{"compound": "gaseous Mo(EtCp)⁻", "system": "septet, anion of: (ethylcyclopentadienyl)molybdenum", "method": "ωB97X-D3(BJ)", "minimum center–ligand bond length r(Mo–C) [Å]": 2.565, "center-to-ligand d_max(Mo–C) [Å]": 2.572}
{"compound": "clean Ru(0001)", "system": "tetrakis(dimethylamido)hafnium adsorbed on a full inhibitor layer of methoxytrimethylsilane (bound by SiMe3(OMe) → SiC4H11O* + ½ H2; 2.5 per nm²), less one molecule per cell,, supercell area 1.57 nm², p_gas = 10 Pa", "method": "transition-state theory on optB88-vdW//r2SCAN+rVV10", "remark": "not checked against measurements; with estimated vibrations", "log10 of the equilibrium site occupancy (fraction of sites) by the intact molecule at 250 °C, neglecting reactions": -7.8}
{"compound": "C2H5OH adsorbed on bare Rh(111)", "system": "adsorbed without dissociation, 1.01/nm²", "method": "rev-vdW-DF2", "shortest bond from adsorbate O to surface Rh [Å]": 2.25}
{"compound": "Si₀.₅Ge₀.₅(100)-(2×1), one H per dimer atom, with 6.5 H per nm² then replaced by Br", "system": "surface area of 1.23 nm² per cell", "method": "RPBE//r2SCAN+rVV10", "remark": "one random arrangement of the alloy; r2SCAN+rVV10 missed its lab check on level shifts", "vacuum potential energy step change from the unmodified surface, relative to the deep-slab potential [eV]": 0.96}